{"compound": "W2MoS4Se2", "space_group": "Cm", "system": "sheet, 1 layer", "method": "PBE+D3(BJ)", "E_form [eV/atom]": -0.75}
{"compound": "In3Ga3Sb2As4", "space_group": "Cm", "method": "DFT-LDA", "E_form [eV/atom]": -0.18}